Calculated properties

| compound | case | method | remark | result |
|---|---|---|---|---|
| amorphous In-Ga-Zn-O (In:Ga:Zn = 1:1:2) | O atom (bonded to 2 Ga and 1 Zn; 3.70 Å from the defect) at an O vacancy with one H 3.1 Å away (charge -1; as H on metal; the missing O was bonded to 1 In, 1 Ga and 2 Zn; the metals nearest to the vacant site are In at 1.7 Å, In at 2.1 Å, Zn at 2.2 Å, Ga at 2.7 Å and Zn at 3.2 Å) | HSE06 on r2SCAN geometries | such values missed their lab check; a learned potential made the glass; metals trap two of the electrons, and in HSE06 such forms are almost never as stable as charge +1; includes a lasting rearrangement of the glass | C_Q(¹⁷O) 4.44 MHz |
| amorphous InGaZnO4 (cooled at 3 K/ps) | O atom (bonded to 1 In and 2 Ga; 2.87 Å from the defect) at an O vacancy (charge +2; the missing O was bonded to 1 In and 1 Ga; nearest metals In at 2.3 Å, Zn at 2.9 Å, Ga at 3.1 Å, In at 3.2 Å and In at 3.3 Å) | HSE06 on r2SCAN geometries | such values missed their lab check; a learned potential made the glass; includes a lasting rearrangement of the glass | C_Q(¹⁷O) 5.48 MHz |
| amorphous oxide of In and Ga in the atomic ratio 1:2 | O atom (bonded to 2 In and 2 Ga; 3.11 Å from the defect) at an O vacancy holding two H (charge 0; as two H on metals; the missing O was bonded to 2 In and 1 Ga; nearest metals Ga at 1.9 Å, Ga at 2.7 Å, In at 2.9 Å, Ga at 3.2 Å and In at 3.3 Å) | LAK on r2SCAN geometries | such values missed their lab check; a learned potential made the glass | C_Q(¹⁷O) 3.04 MHz |
| amorphous oxide of In and Zn in the atomic ratio 2:1 | O atom (bonded to 2 In and 2 Zn at 1.96 to 2.33 Å), defect-free, quenched sample 4 | LAK on r2SCAN geometries | such values missed their lab check; a learned potential made the glass; the sign means little, as η is near 1 | C_Q(¹⁷O) 1.56 MHz |
| amorphous In-Ga-Zn-O (In:Ga:Zn = 3:2:1) | O atom (bonded to 3 Ga; 3.41 Å from the defect) at interstitial H (charge -1; as a hydroxyl; nearest metals Ga at 2.3 Å, Zn at 2.6 Å, In at 2.7 Å, Ga at 2.7 Å and Ga at 3.0 Å) | r2SCAN | such values missed their lab check; a learned potential made the glass; it may ionize in a larger cell; metals trap two of the electrons, and in HSE06 such forms are almost never as stable as charge +1 | C_Q(¹⁷O) 5.68 MHz; electric field gradient asymmetry parameter 0.51 |
| amorphous Ga-Zn oxide (Ga:Zn = 1:2) | O atom (bonded to 1 Ga and 2 Zn; 1.84 Å from the defect) at interstitial H (charge +1; as a hydroxyl; nearest metals Zn at 2.4 Å, Zn at 2.4 Å, Zn at 2.4 Å, Ga at 2.6 Å and Zn at 2.8 Å) | r2SCAN | such values missed their lab check; a learned potential made the glass; includes a lasting rearrangement of the glass; the sign means little, as η is near 1 | C_Q(¹⁷O) 2.23 MHz; electric field gradient asymmetry parameter 0.97 |
| amorphous oxide of In and Zn in the atomic ratio 1:2 | O atom (bonded to 2 In and 2 Zn; 2.92 Å from the defect) at an O vacancy holding one H (charge +1; as H on metal; the missing O was bonded to 1 In and 3 Zn; nearest metals Zn at 1.7 Å, Zn at 2.0 Å, Zn at 2.3 Å, In at 2.8 Å and In at 3.1 Å) | HSE06 on r2SCAN geometries | such values missed their lab check; a learned potential made the glass; includes a lasting rearrangement of the glass; the sign means little, as η is near 1 | C_Q(¹⁷O) 2.98 MHz |
| amorphous In-Ga oxide (In:Ga = 1:1) | O atom (bonded to 1 In and 2 Ga; 2.97 Å from the defect) at an O vacancy (charge 0; the missing O was bonded to 3 Ga; nearest metals Ga at 1.5 Å, Ga at 1.6 Å, Ga at 2.4 Å, In at 3.4 Å and Ga at 3.4 Å) | HSE06 on r2SCAN geometries | such values missed their lab check; a learned potential made the glass | C_Q(¹⁷O) 5.62 MHz |
| amorphous oxide of In and Zn in the atomic ratio 1:5 | O atom (bonded to 4 Zn; 3.07 Å from the defect) at interstitial H (charge -1; as a hydroxyl; nearest metals Zn at 2.4 Å, Zn at 2.4 Å, Zn at 2.4 Å, Zn at 2.6 Å and Zn at 2.7 Å) | r2SCAN | such values missed their lab check; a learned potential made the glass; metals trap two of the electrons, and in HSE06 such forms are almost never as stable as charge +1; includes a lasting rearrangement of the glass | C_Q(¹⁷O) 1.31 MHz; electric field gradient asymmetry parameter 0.64 |
| amorphous In-Ga-Zn-O (In:Ga:Zn = 1:2:1) | O atom (bonded to 2 In, 1 Ga and 1 Zn; 2.79 Å from the defect) at an O vacancy holding one H (charge -1; as H on metal; the missing O was bonded to 2 In and 1 Ga; nearest metals Zn at 1.6 Å, Ga at 1.7 Å, In at 2.3 Å, In at 2.5 Å and In at 3.7 Å) | HSE06 on r2SCAN geometries | such values missed their lab check; a learned potential made the glass; metals trap two of the electrons, and in HSE06 such forms are almost never as stable as charge +1 | C_Q(¹⁷O) -4.44 MHz |
| amorphous In-Ga-Zn-O (In:Ga:Zn = 2:3:1) | O atom (bonded to 2 Ga and 2 Zn at 1.91 to 2.13 Å), defect-free, quenched sample 8 | r2SCAN with semicore states | such values missed their lab check; a learned potential made the glass | C_Q(¹⁷O) 3.64 MHz |
| amorphous Ga-Zn oxide (Ga:Zn = 5:1) | O atom (bonded to 2 Ga and 2 Zn; to 2 Ga and 1 Zn without the defect; 2.67 Å from the defect) at interstitial H (charge -1; as a hydroxyl; nearest metals Ga at 2.3 Å, Ga at 2.6 Å, Ga at 2.7 Å, Zn at 3.0 Å and Ga at 3.2 Å) | HSE06 on r2SCAN geometries | such values missed their lab check; a learned potential made the glass; metals trap two of the electrons; includes a lasting rearrangement of the glass | C_Q(¹⁷O) -3.29 MHz |